According to r2SCAN, AgCuIn$_{4}$ (space group C2/m) has a formation energy of 0.01 eV/atom.
At the r2SCAN level, YSc$_{2}$Hf$_{3}$C$_{5}$N (space group P1) shows a formation energy of -1.01 eV/atom.